crystal; space group; case; theory; result
Ag3Te; Pm-3m; -; DFT (r2SCAN); lattice constant a 4.317 Å
BeHg3S4; P1; point defect Sb(Hg) (site 3 of 3), 1/12 substitution; DFT (r2SCAN); "lattice constant a 3.891 Å; lattice constant b 7.131 Å; lattice constant c 6.957 Å; mean distance from the doped site to its 4 nearest neighbours 2.633 Å; change in volume per atom 1.647 %"
Mo3Se3Te5Ti; P1; -; r²SCAN+rVV10; "lattice constant a 3.489 Å; lattice constant b 6.063 Å; lattice constant c 14.08 Å"
AsNb10Sn3Ta2; Pmmm; point defect Pb(Sn) (next to 10 Nb and 2 Ta), 1/6 substitution; DFT (r2SCAN); "lattice constant a 5.246 Å; lattice constant b 5.289 Å; lattice constant c 10.53 Å; mean distance from the doped site to its 12 nearest neighbours 2.981 Å; change in volume per atom 0.367 %"
Ca3Lu4O9; R3; S substituting for O (site 3 of 3), 3.7% S; hybrid DFT (HSE06); "lattice constant a 5.778 Å; lattice constant c 24.76 Å; mean distance from the doped site to its 3 nearest neighbours 2.555 Å; change in volume per atom 2.356 %"
GaKTe2; C2/m; -; DFT (r2SCAN); "lattice constant a 7.239 Å; lattice constant b 4.182 Å; lattice constant c 8.587 Å; density 4.846 g/cm³; mean distance to the nearest neighbour 3.033 Å; mean distance from K to its 6 nearest neighbours 3.522 Å"
HfSi6TaV; P2; point defect Sc(Ta), 1/4 substitution; DFT (r2SCAN); "lattice constant a 4.741 Å; lattice constant b 6.586 Å; lattice constant c 4.788 Å; mean distance from the doped site to its 10 nearest neighbours 2.729 Å; change in volume per atom 0.978 %"
C3Nb2Ta; C2/m; point defect P(C) (site 1 of 2), 1/18 substitution; DFT (r2SCAN); "lattice constant a 5.523 Å; lattice constant b 9.578 Å; lattice constant c 5.530 Å; mean distance from the doped site to its 6 nearest neighbours 2.425 Å; change in volume per atom 2.642 %"
GeNi2; P-62m; point defect Zn(Ge) (site 1 of 2), 1/9 substitution; DFT (r2SCAN); "lattice constant a 6.573 Å; lattice constant c 2.786 Å; mean distance from the doped site to its 9 nearest neighbours 2.421 Å; change in volume per atom -1.167 %"
La2Pt5Zn5; Pmmm; point defect Fe(Pt) (next to 6 Zn), 1/10 substitution; DFT (r2SCAN); "lattice constant a 4.284 Å; lattice constant b 5.342 Å; lattice constant c 9.524 Å; mean distance from the doped site to its 6 nearest neighbours 2.712 Å; change in volume per atom -0.013 %"
NiPt7Si8; Pm; point defect Ga(Pt) (site 7 of 7), 1/14 substitution; DFT (r2SCAN); "lattice constant a 5.459 Å; lattice constant b 3.624 Å; lattice constant c 12.05 Å; mean distance from the doped site to its 10 nearest neighbours 2.777 Å; change in volume per atom 1.367 %"
cubic Nb3Sn; -; point defect Bi(Sn), 1/8 substitution; DFT (r2SCAN); "lattice constant a 5.309 Å; mean distance from the doped site to its 12 nearest neighbours 2.998 Å; change in volume per atom 0.401 %"
CsCO; I4/mmm; -; hybrid DFT (HSE06); "lattice constant a 4.403 Å; lattice constant c 13.58 Å; density 4.060 g/cm³; mean distance to the nearest neighbour 1.839 Å; mean distance from Cs to its 9 nearest neighbours 3.211 Å"
InN8Sc6Y; C2/m; point defect O(N) (next to 4 Sc and 2 Y), 1/16 substitution; DFT (r2SCAN); "lattice constant a 10.24 Å; lattice constant b 4.569 Å; lattice constant c 9.121 Å; mean distance from the doped site to its 6 nearest neighbours 2.341 Å; change in volume per atom -0.364 %"
Ta3Ti; P4/mmm; -; DFT (r2SCAN); "lattice constant a 4.654 Å; lattice constant c 3.277 Å"
Cd7MgSe6Te2; C2; point defect As(Se) (site 2 of 3), 1/18 substitution; DFT (r2SCAN); "lattice constant a 13.90 Å; lattice constant b 6.214 Å; lattice constant c 12.41 Å; mean distance from the doped site to its 4 nearest neighbours 2.586 Å; change in volume per atom -0.027 %"
Cu2Pt3W; P4/mmm; -; DFT (r2SCAN); "lattice constant a 2.784 Å; lattice constant c 10.93 Å; density 17.58 g/cm³; mean distance to the nearest neighbour 2.662 Å; mean distance from W to its 12 nearest neighbours 2.754 Å"
Fe8Mn3Si5; Pm-3m; -; DFT (r2SCAN); lattice constant a 5.528 Å
Cu3S4Sb; Pmn21; point defect Rh(Cu) (site 2 of 2), 1/12 substitution; DFT (r2SCAN); "lattice constant a 7.518 Å; lattice constant b 6.565 Å; lattice constant c 6.336 Å; mean distance from the doped site to its 4 nearest neighbours 2.258 Å; change in volume per atom 0.987 %"
Ti4FeNi; Cmmm; -; DFT (r2SCAN); "lattice constant a 4.207 Å; lattice constant b 9.684 Å; lattice constant c 4.195 Å; density 5.947 g/cm³; mean distance to the nearest neighbour 2.578 Å; shortest distance between two atoms 2.573 Å"
Ga2NSc6; Fm-3m; point defect Cd(Ga), 1/8 substitution; DFT (r2SCAN); "lattice constant a 8.799 Å; mean distance from the doped site to its 12 nearest neighbours 3.145 Å; change in volume per atom 0.817 %"
CdHg2SeTe2; I-4m2; point defect Sb(Te), 1/10 substitution; DFT (r2SCAN); "lattice constant a 4.567 Å; lattice constant c 19.13 Å; mean distance from the doped site to its 4 nearest neighbours 2.732 Å; change in volume per atom -0.507 %"
CaO4Te; Pbcn; point defect N(O) (next to 2 Te), 1/32 substitution; hybrid DFT (HSE06); "lattice constant a 5.256 Å; lattice constant b 12.72 Å; lattice constant c 5.005 Å; mean distance from the doped site to its 2 nearest neighbours 2.049 Å; change in volume per atom 0.504 %"
BiKP2Se6; P21; -; hybrid DFT (HSE06); "lattice constant a 7.032 Å; lattice constant b 7.946 Å; lattice constant c 10.44 Å"